Calculated properties

## monoclinic V2CdCs2O6Cl2 [Cm, #8]
DFT (r2SCAN) results
remark: signs depend on the cell's orientation
second-order nonlinear coefficient d31: -2.45 pm/V
second-order nonlinear coefficient d32: -2.28 pm/V
second-order nonlinear coefficient d11: 2.22 pm/V
second-order nonlinear coefficient d12: -1.59 pm/V
second-order nonlinear coefficient d33: -1.47 pm/V
second-order nonlinear coefficient d13: 0.00 pm/V

## tetragonal Ni2ZrMgSb2 [I-42d, #122], at a temperature of 300 K
DFT (r2SCAN) results
κ_lat (a axis): 8.6 W/m-K
lattice thermal conductivity along the b axis: 8.6 W/m-K
c-axis phonon thermal conductivity k_ph: 7.9 W/m-K

## monoclinic ordered Mg0.5Cd0.5Te [Pm, #6]
r2SCAN+rVV10 results
dω_max/dP: 10.9 cm-1/GPa
Grüneisen parameter of the highest-frequency mode: 0.90
min. Grüneisen γ (modes ≥ 50 cm-1): -0.6
elastic bulk modulus: 23 GPa

## MgWO4 [C2/c], at 600 K
r2SCAN+rVV10 results
50% thermal conductivity accumulation frequency at 100 nm grain size: 71 cm⁻¹
90% thermal conductivity accumulation frequency at 100 nm grain size: 448 cm⁻¹

## orthorhombic ZnMgLa2S5 [Cmc2_1, #36], at a temperature of 600 K
DFT (r2SCAN) results
lattice heat conductivity: 1.3 W/m-K
isotopically pure κ_ph: 1.3 W/m-K
phonon thermal conductivity for a grain size of 100 nm: 1.1 W/m-K
lattice thermal diffusivity α_L: 0.69 mm²/s
C_V per unit volume: 1.89 MJ/(m³ K)
heat-capacity-weighted anharmonic phonon linewidth as a percentage of frequency: 6.1

## orthorhombic C2H3N [Cmc2_1, #36]
r2SCAN+rVV10 results
highest phonon frequency ω_max: 3108 cm⁻¹
highest Γ-point LO phonon wavenumber: 3107 cm⁻¹
mean phonon frequency: 1143 cm⁻¹
T_D derived from the average phonon frequency: 2194 K
maximum phonon gap: 829 cm⁻¹
zero-point vibrational energy: 212.7 meV per atom

## tetragonal ordered CuIn0.5Al0.5Se2 [I-4, #82], holes in the valence band
r2SCAN + SOC results
remark: The undoped crystal's own electrons and holes change the coefficient by 10 μV/K or more up to 10¹⁸ per cm³ at 600 K and up to 10¹⁹ at 900 K, and the second set's often at heavier doping and lower temperature too. Those values, of which some even have their sign reversed, hang on the gap, and on giving electrons and holes the same relaxation time. r2SCAN usually makes a gap too narrow. HSE06 gives these bands a gap of 1.42 eV
maximum PF/τ at 300 K with a Seebeck coefficient of at least 100 μV/K in magnitude: 17 ×10¹⁰ W/(m K² s)

## triclinic W2CuBiO8 [P-1, #2], holes in the valence band
r2SCAN + SOC results
remark: The undoped crystal's own electrons and holes change the coefficient by 10 μV/K or more up to 10¹⁸ per cm³ at 600 K and up to 10¹⁹ at 900 K, and the second set's often at heavier doping and lower temperature too. Those values, of which some even have their sign reversed, hang on the gap, and on giving electrons and holes the same relaxation time. r2SCAN usually makes a gap too narrow. HSE06 gives these bands a gap of 1.81 eV; The holes are so heavy that they may hop rather than move in bands, which the calculation assumes
maximum S²σ/τ at 300 K: 9.1 ×10¹⁰ W/(m K² s)
maximum S²σ/τ at 600 K: 11 ×10¹⁰ W/(m K² s)
maximum S²σ/τ at 900 K: 9.8 ×10¹⁰ W/(m K² s)